First-principles data

* Mn$_5$SiO$_{12}$ in No. 65: r2SCAN+U net moment 0.0 μB per atom
* rhodium vanadate in No. 65: DFT-r2SCAN calculated band gap 0.0 eV
* WBO$_4$ in No. 141: r2SCAN+U net moment 0.0 μB per atom
* Mg$_2$NiP$_2$ in No. 122: r2SCAN+rVV10 net moment 0.0 μB per atom
* BiSeO$_2$ in No. 2: r2SCAN+rVV10 calculated band gap 1.0 eV
* ScIn$_3$O$_6$ in No. 191: DFT-r2SCAN density 6.30 g/cm³, energy above competing phases 209 meV/atom, cohesive energy 4.97 eV/atom
* YTh$_4$CoPd$_{14}$(11-1) in No. 12: DFT-r2SCAN surface energy 1.5 J/m²
* spinel cobalt(II,III) oxide: r2SCAN+U+rVV10 energy of formation -1.3 eV per atom [measured: formation enthalpy = -892 kJ/mol (cubic)]
* NaCaFeO2F2 in P4/nmm: r2SCAN+U volume 13 Å³ per atom
* Ti11CrAl6N6 in P31m, (2-1-11) surface: DFT-r2SCAN surface energy 2.0 J/m²
* SrB2O3F2 in P321: DFT-HSE06 calculated band gap 9.1 eV
* Zn$_3$Fe$_4$S$_9$ in No. 1: DFT-r2SCAN density 3.50 g/cm³, energy above competing phases 56 meV/atom, cohesive energy 3.76 eV/atom
* La$_3$ScO$_6$ in No. 148: DFT-r2SCAN density 5.61 g/cm³, energy above competing phases 44 meV/atom, cohesive energy 7.00 eV/atom
* La2WO5(O2) in Pbca: r2SCAN+rVV10 energy of formation -3.0 eV per atom
* Cm$_2$Zr$_2$O$_7$ in No. 227: DFT-r2SCAN volume 14 Å³ per atom
* Y$_6$CrGe in No. 123: DFT-r2SCAN density 4.84 g/cm³, energy above competing phases 162 meV/atom, cohesive energy 4.16 eV/atom, states at Fermi level 0.62 per eV per atom
* Zn$_2$SnSb$_2$Te in No. 160: r2SCAN+rVV10 volume 30 Å³ per atom
* In$_3$F$_5$ in No. 6: r2SCAN+rVV10 energy of formation -2.4 eV per atom
* MgScV$_2$MoN$_5$ in No. 186: DFT-PBEsol net moment 0.0 μB per atom
* LaCu2InO5 in Pc: DFT-r2SCAN volume 13 Å³ per atom
* SnAs$_2$O$_5$ in No. 13: r2SCAN+rVV10 volume 14 Å³ per atom
* NiPd$_2$O$_5$ in No. 9: r2SCAN+U largest atomic moment 1.61 μB, magnetisation 0.00 T, size of the spin polarisation at Fermi level 0.00 %, lead of parallel spins over the best other order -10 meV per magnetic atom
* NaCo2Se2 in I4/mmm, no. 139, double counting: fixed, bands: pbesol, kelvin: 600: PBEsol+DMFT at 600 K with a fixed double counting, paramagnetic paramagnet's gap by DMFT 0.0 eV, mass enhancement by DMFT 1.87, electronic heat capacity coefficient γ by DMFT, per formula unit 41.1 mJ/(mol K²), paramagnet's largest lasting local moment along one axis by DMFT 0.62 μB, largest instantaneous local moment along one axis by DMFT 1.56 μB
* Ni2V2O7 in P21/c: a test of r2SCAN+U's magnetic order (no splitting calculated) mean altermagnetic splitting in HSE06 0.000 eV